Calculated properties

amorphous HfSiO4, Cr on Si's site; HSE06 (remark: this method failed its lab check; a learned potential made the glass); standard deviation over sites of the transition level above valence band (+2/+1): 0.50 eV; standard deviation over sites of the transition level above valence band (+1/0): 0.32 eV; standard deviation over sites of the transition level above valence band (0/-1): 0.29 eV; standard deviation over sites of the transition level above valence band (-1/-2): 0.31 eV